Computed values

Formula & Space group & Theory & Remark & Enthalpy of mixing ΔH$_{mix}$ from the R3m end members ZnO and MgO [meV/atom] \\
\hline
ordered Mg$_{0.625}$Zn$_{0.375}$O & Pm & DFT (LDA) & doubtful: it includes the strain energy of another functional's geometry & -7.686 \\